Calculated properties

When the band of the O-C stretch of CH2 bonded to C and O (mixed with the C-C stretch of CH3 bonded to C; 2 modes per cell) at the reacting site after the step O-H* + Si(OEt)4 → O-Si(OEt)3* + EtOH on OH-terminated amorphous InGaZnO₄ (6.9 OH nm⁻²) (1.2 nm² cell) is calculated with rev-vdW-DF2 (remark: not checked against measurements; one small patch, and a learned potential made the glass; the product may have lower forms), the infrared intensity per cell for polarization perpendicular to the surface is 71 km/mol.
We ran DFT (PBEsol) on the band of the bend of OH bonded to Si (the higher in wavenumber of 2 such; one mode per cell) at the reacting site after the step Ru(chd)(CO)3 → Ru(chd)(CO)2* + CO (chd = 1,3-cyclohexadiene) on (101) surface of α-cristobalite SiO₂ with 4.9 Q³ silanols/nm² (1.6 nm² cell) (remark: not checked against measurements; the product may have lower forms) and found that its infrared intensity per cell for polarization perpendicular to the surface is 0.3 km/mol.
When the band of the bend of OH bonded to Hf (mixed with the Hf-O stretch of OH bonded to Hf; bend of OH bonded to two Hf; one mode per cell) at the reacting site before the step O-H* + SiMe3(NMe2) → O-SiMe3* + HNMe2 on OH-terminated amorphous HfO₂ (6.7 OH nm⁻²) (1.2 nm² cell) is calculated with DFT (PBEsol) (remark: not checked against measurements; one small patch, and a learned potential made the glass; less sure, as it couples to atoms that were held), the infrared intensity per cell for polarization perpendicular to the surface is 13 km/mol.
We ran r2SCAN+rVV10 on the band of the rock of CH3 bonded to Si (the 3rd highest in wavenumber of 3 such; one mode per cell) at the reacting site after the step Si-H* + SiMe3(NMe2) → Si-SiMe3* + HNMe2 on Si(100)-(2×1) with the dangling bond of each dimer atom saturated by H (1.2 nm² cell) (remark: not checked against measurements; the product may have lower forms) and found that its infrared intensity per cell for polarization perpendicular to the surface is 0.0 km/mol.
When the band of the antisymmetric N-H stretch of weakly hydrogen-bonded NH2 bonded to Hf and Si (the lower in wavenumber of 2 such; one mode per cell) at the reacting site after the step N-HfCl2(NH2)* + NH3 → N-HfCl(NH2)2* + HCl (earlier: HfCl4 binds at N-H and loses Cl as HCl, then NH3 replaces the grafted group's Cl with NH2, releasing HCl) on β-Si₃N₄(0001) surface terminated with 6.0 NH₂ and 6.0 NH per nm² (1.5 nm² cell) is calculated with DFT (PBEsol) (remark: not checked against measurements; the product may have lower forms; rough, from few k-points), the IR band intensity per simulation cell (sum over both field directions parallel to the surface) is 110 km/mol.
When the band of the Si-C stretch of CH3 bonded to Si (one mode per cell) at the reacting site before the step Cl* + SiMe3* → SiMe3Cl (earlier: SiMe3Cl dissociates at its bond to Cl) on clean Ru(0001) (1.0 nm² cell) is calculated with DFT (PBEsol) (remark: not checked against measurements), the infrared intensity per cell for polarization perpendicular to the surface is 1.8 km/mol.
When the band of the O-H stretch of weakly hydrogen-bonded OH bonded to three La (the higher in wavenumber of 2 such; one mode per cell) at the reacting site before the step O-H* + O-HfCl3* → (O)2HfCl2* + HCl (earlier: HfCl4 binds at O-H and loses Cl as HCl) on hydroxylated hexagonal La₂O₃(0001) with 10.0 × 10¹⁴ OH per cm² (1.2 nm² cell) is calculated with DFT (PBEsol) (remark: not checked against measurements; one of several forms of this termination), the infrared intensity per cell for polarization perpendicular to the surface is 33 km/mol.
We ran DFT (PBEsol) on the band of the antisymmetric C-H stretch of CH3 bonded to N (the lower in wavenumber of 2 such; one mode per cell) at the reacting site after the step SiMe3(NMe2) → SiMe3* + NMe2* on adsorbate-free (1̄11) face of monoclinic-phase ZrO₂ (1.3 nm² cell) (remark: not checked against measurements; the product may have lower forms; rough, from few k-points) and found that its IR band intensity per simulation cell (sum over both field directions parallel to the surface) is 91 km/mol.
When the band of the antisymmetric W-F stretch of F bonded to Mo and W (the higher in wavenumber of 2 such; one mode per cell) at the reacting site before the step WF4* → WF3* + F* (earlier: WF6 dissociates at its bond to F, then the fragment gives F to the face) on bare Mo(110) (1.1 nm² cell) is calculated with rev-vdW-DF2 (remark: not checked against measurements), the infrared intensity per cell for polarization perpendicular to the surface is 0.1 km/mol.
When the band of the antisymmetric N-C stretch of CH3 bonded to N (3 modes per cell) at the reacting site after the step O-H* + Hf(NMe2)4 → O-Hf(NMe2)3* + HNMe2 on AlN(101̄0) slab with a single H adsorbed on every top-layer N and a single OH on every top-layer Al (0.9 nm² cell) is calculated with r2SCAN+rVV10 (remark: not checked against measurements; noisy force constants; the product may have lower forms), the infrared intensity per cell for polarization perpendicular to the surface is 17 km/mol.